formula	symmetry	system	method	remark	result
Hf4Ni5Sn4	P-43m	interstitial O	DFT-r2SCAN	-	binding energy of a single interstitial O atom 2.21 eV; ΔV on adding one O atom 10.9 Å³; O-induced change in net cell magnetic moment (one atom added) -0.18 μ_B
trigonal thallium beryllium fluoride TlBe2F5	P321	-	DFT-r2SCAN	-	E_form -3.1 eV/atom
orthorhombic iridium boride IrB2	Pmmn	-	r2SCAN+rVV10	-	net magnetic moment μ 0.0 μ_B/atom
vacancy-ordered double perovskite Cs2HfBr6	-	-	DFT-HSE06	-	calculated smallest direct band-gap energy Eg,dir 4.39 eV
RaNiSi	Pnma	(101) surface, no spin	DFT-r2SCAN	-	WF 1.9 eV
crystal of ZnTe grown at anion share 0 and a temperature of 320 °C, with antimony doping of 10^17.5 per cm³	-	-	VASP (PBEsol)	-	log₁₀ of the free-hole density nh in cm⁻³ 17.36; log10 of the solid solubility limit in atoms/cm³ 18.62; supersaturation of the dopant -0.242 eV
trigonal ScZr2Po3Te3	P-31m	-	r2SCAN+rVV10	-	net magnetic moment μ 0.0 μ_B/atom
HfO2: polar orthorhombic HfO2 with 1 O, 1 Y and 2 H added, and 1 Hf removed, in charge state +1, structure 6b09b7	-	-	our DFT code (PBEsol)	-	energy difference ΔE with respect to the starting configuration -0.42 eV
cubic Tb-Mg-Ni compound TbMgNi4	F-43m	(111) slab	RPBE	-	carbon adsorption energy calculated with the RPBE functional 1.66 eV; oxygen adsorption energy calculated with the RPBE functional -1.41 eV; RPBE adsorption energy of C relative to that of O 3.08 eV
SrAu	Pm-3m	(211) surface	DFT-PBE	-	WF 2.6 eV
monoclinic Y2CuO2Br3	P21/m	-	r2SCAN+rVV10	-	E_form -2.5 eV/atom
rhombohedral Sm-Pd-Cu compound SmPdCu4	R3m	-	BEEF-vdW	-	volumetric mass density 8.76 g/cm³; DOS(EF) 0.58 per eV per atom
Pt/Co/Ir(111) (ε = −2%, T = 200 °C)	-	-	RPBE	-	d-band center εd -2.73 eV; lowest second-layer exchange energy 0.65 eV
Os(0001)-supported Ru3Pt at 50 °C under a pressure of 1000 Pa	-	-	VASP (RPBE)	counted from water less hydrogen	energy of adsorbed oxygen 0.01 eV
Si: the Si(001) surface with 1 Cl and 2 F added, and 1 Si removed, structure a0042f	-	-	our DFT code (PBEsol)	-	energy difference ΔE with respect to the starting configuration 0.01 eV
Ge3SiO8	P21/c	-	DFT-r2SCAN	-	atomic volume 9 Å³ per atom
trigonal Rh-In-Sn compound Rh2In2Sn	P3m1	-	DFT-r2SCAN	-	calculated bandgap 0.0 eV
tetragonal strontium cobalt manganese oxide Sr2CoMnO6	P4/mmm	-	r2SCAN+U	-	net magnetic moment μ 0.0 μ_B/atom
NbC on 2.8 nm HfO2 and 0.6 nm SiO2, oxygen plane with 3 N	-	-	VASP (PBE)	-	Vth 0.177 V; common logarithm of the gate leakage current per unit area -7.23 A/cm²; number of channel carriers per unit area 7.36 10¹²/cm²; effective work function 4.39 eV
cubic Ba-Rh compound BaRh2	P4332	-	DFT-PBEsol	-	net magnetic moment μ 0.0 μ_B/atom
AlN: AlN with 1 B, 1 Sc and 1 H added, and 2 Al removed, in charge state −1, structure 92ac63	-	-	our DFT code (PBEsol)	-	energy difference ΔE with respect to the starting configuration -1.32 eV
hexagonal Au-Ga compound Au5Ga	P63/mcm	(10-13) slab	DFT-r2SCAN	-	surface formation energy 0.8 J m⁻²
tetragonal Y-Ni-Tl compound Y5Ni2Tl	I4/mcm	-	DFT-r2SCAN	-	atomic volume 25 Å³ per atom
orthorhombic YRu2SiC	Cmcm	-	DFT-r2SCAN	-	calculated bandgap 0.0 eV
triclinic Cs7Li2Si2O8	P-1	(210) slab	DFT-PBE	-	surface formation energy 0.1 J m⁻²
Pt/Rh(111) under −1% strain at 150 °C and 10000 Pa	-	-	our DFT code (PBE)	-	lowest second-layer exchange energy 0.28 eV; O + H barrier height 0.75 eV; ΔE‡(OH + H) 0.19 eV; cleaning time (log10 of the value in seconds) -3.89
La2Sc2Sn2C	I4/mmm	(001) surface	PET-MAD	-	E_ads(N2, molecular) (MLIP energies and geometries) -0.09 eV
orthorhombic cesium zirconium niobium telluride Cs2Zr11NbTe8	Pmma	(010) slab, alternate slab termination	DFT-r2SCAN	-	surface formation energy 0.3 J m⁻²
tetragonal iridium gallium boride Ir2GaB2	I4/mmm	-	DFT-PBE	-	volumetric mass density 13.56 g/cm³; energy above the convex hull of competing phases -7 meV per atom; cohesive energy per atom 6.23 eV/atom; DOS(EF) 0.36 per eV per atom
monoclinic RhSbF8	C2/m	-	DFT-HSE06	-	calculated bandgap 3.1 eV
orthorhombic yttrium cobalt carbide YCoC2	Amm2	-	DFT-r2SCAN	-	volumetric mass density 5.98 g/cm³; energy above the convex hull of competing phases 5 meV per atom; cohesive energy per atom 6.40 eV/atom; DOS(EF) 0.35 per eV per atom
ZnSc2Ga2O7	P63mc	-	DFT-r2SCAN	-	E_form -2.7 eV/atom